First-principles data

atomic S adsorbed on α-cristobalite SiO2(101) with 2.4 OSiMe3 and 2.4 OH per nm², surface coverage 0.61 /nm²
functional: r2SCAN+rVV10
remark: not checked against measurements; distant slab atoms move, so it may depend on the cell's size; one of several forms of this termination; at best metastable, as a reacted form is lower in r2SCAN+rVV10
adsorption energy (negative if bound): -0.66 eV